First-principles data

r2SCAN + T-matrix and Boltzmann transport predicts that B on Ge's site in diamond-cubic Ge (Fd-3m) (charge -1, no free-carrier scattering, 1e20 defects/cm³) (remark: this method missed its lab check on dopants that give free carriers) has an average phonon-defect relaxation rate 1/τ at 0.5 THz, force-constant change only of 0.0021 ns⁻¹, an average phonon-defect relaxation rate 1/τ at 1 THz, force-constant change only of 0.043 ns⁻¹, an average phonon-defect relaxation rate 1/τ at 1.5 THz, force-constant change only of 0.41 ns⁻¹, an average phonon-defect relaxation rate 1/τ at 2 THz, force-constant change only of 5.8 ns⁻¹, an average phonon-defect relaxation rate 1/τ at 3 THz, force-constant change only of 39 ns⁻¹ and an average phonon-defect relaxation rate 1/τ at 4 THz, force-constant change only of 35 ns⁻¹.
r2SCAN + T-matrix and Boltzmann transport gives the Gd_C defect in diamond (C) (q = -1, defect density 1×10²⁰ cm⁻³, without phonon-carrier scattering) (remark: this method missed its lab check on dopants that give free carriers) an average phonon-defect relaxation rate 1/τ at 4 THz, force-constant change only of 4.6 ns⁻¹, an average phonon-defect relaxation rate 1/τ at 6 THz, force-constant change only of 48 ns⁻¹, an average phonon-defect relaxation rate 1/τ at 8 THz, force-constant change only of 630 ns⁻¹, an average phonon-defect relaxation rate 1/τ at 12 THz, force-constant change only of 160 ns⁻¹, an average phonon-defect relaxation rate 1/τ at 16 THz, force-constant change only of 170 ns⁻¹ and an average phonon-defect relaxation rate 1/τ at 24 THz, force-constant change only of 140 ns⁻¹.